Formula	Symmetry	Case	Theory	Remark	Result
low quartz (silicon(IV) oxide)	-	arsenic–boron complex (As_Si–B_Si), charge +1, spin 1/2, about C1 symmetry, nucleus: O with 1 B at 1.49 Å and 1 Si at 1.70 Å, with the most spin	r2SCAN on HSE06 geometries	HSE06, which gave the structure, may spread the hole too far; in a test radical the isotropic part was over 25% off the all-electron value	isotropic ¹⁷O hyperfine coupling a -68.8 MHz; axial ¹⁷O hyperfine coupling b (A∥ = a + 2b) -81.5 MHz
monoclinic HfO2	P21/c	Cr on Hf's site, charge -2, spin 2, about C1 symmetry, nucleus: O with 2 Hf at 1.95 to 1.96 Å, 2.61 Å from the atom with the most spin	r2SCAN on HSE06 geometries	in a test radical the isotropic part was over 25% off the all-electron value	isotropic ¹⁷O hyperfine coupling a -5.84 MHz; axial ¹⁷O hyperfine coupling b (A∥ = a + 2b) -1.03 MHz
corundum (aluminum(III) oxide)	-	silicon–hydrogen complex (Si_Al–H_i), charge +1, spin 1/2, about C1 symmetry, nucleus: O with 4 Al at 1.86 to 1.99 Å and 1 H at 2.02 Å, 2.02 Å from the atom with the most spin	HSE06 hybrid DFT	this charge is never the stable one	isotropic ¹⁷O hyperfine coupling a -42.9 MHz; axial ¹⁷O hyperfine coupling b (A∥ = a + 2b) -10.5 MHz; quadrupole coupling eQVzz/h of ¹⁷O 2.20 MHz; field-gradient asymmetry η 0.55; net spin on the atom (in its Voronoi cell) 0.057 electrons; net s spin on the atom (in its PAW sphere) 0.005 electrons